Crystal, Symmetry, System, Method, Remark, Result
4H-SiC, P6_3mc, "vacant C site next to vanadium at the Si position, 4H polytype, charge +1, spin 1, on the hexagonal site of C and the hexagonal site of Si, about C3v symmetry", DD-PBE0 on HSE06 geometries, -, N↑ − N↓ summed over all C atoms 0.09 electrons; N↑ − N↓ summed over all Si atoms 0.24 electrons; N↑ − N↓ summed over all V atoms 1.67 electrons
monoclinic HfO2, P2_1/c, "Lu_Hf–C_O center, charge +2, spin 1/2, on the O site with 3 Hf at a mean 2.08 Å, about C1 symmetry", HSE06, -, N↑ − N↓ summed over all C atoms 0.54 electrons; N↑ − N↓ summed over all Hf atoms 0.17 electrons; N↑ − N↓ summed over all Lu atoms 0.00 electrons; N↑ − N↓ summed over all O atoms 0.29 electrons
ordered Hf0.5Zr0.5O2, Pc, "C_O–C_O center, polar orthorhombic phase, Hf and Zr in alternate (001) planes, charge +1, spin 1/2, on the O site with 2 Hf and 2 Zr at a mean 2.19 Å and the O site with 2 Hf and 2 Zr at a mean 2.19 Å, about C1 symmetry", r²SCAN on HSE06 geometries, this charge is never the stable one, N↑ − N↓ summed over all C atoms 0.50 electrons; N↑ − N↓ summed over all Hf atoms 0.03 electrons; N↑ − N↓ summed over all O atoms 0.19 electrons; N↑ − N↓ summed over all Zr atoms 0.28 electrons